Computed values

r²SCAN on HSE06 geometries gives Al on Zr's site next to La on Zr's site in monoclinic ZrO2 (P21/c) (charge -1, spin 1/2, about C1 symmetry, nucleus: Zr with 7 O at 2.03 to 2.36 Å, 2.15 Å from the atom with the most spin) (remark: this charge is never the stable one; the isotropic part lacks core polarization; in a test radical the isotropic part was over 25% off the all-electron value) a Zr-91 spin-dipolar hyperfine constant A_dip (A∥ = A_iso + 2A_dip) of -0.58 MHz.